At the r2SCAN ΔSCF on r2SCAN+rVV10 geometries level, a C atom (bonded to H and 2 C, and to Mo of the surface; C-C 1.43 to 1.46 Å, C-surface Mo 2.25 Å; one of 2 alike) of intact adsorbed benzotriazole on bare Mo(110) (coverage 0.89 per nm²) (remark: not checked against measurements) shows a core-level C 1s binding-energy shift (relative to C bonded to H and 2 C in gaseous benzotriazole, a mean over 2 such atoms, after adding the adsorbate-free surface's work function) of -1.85 eV, an initial-state part of the C 1s shift (relative to C bonded to H and 2 C in gaseous benzotriazole, a mean over 2 such atoms, after adding the adsorbate-free surface's work function) of 0.91 eV and a final-state (screening) part of the C 1s shift (relative to C bonded to H and 2 C in gaseous benzotriazole, a mean over 2 such atoms, after adding the adsorbate-free surface's work function) of -2.76 eV.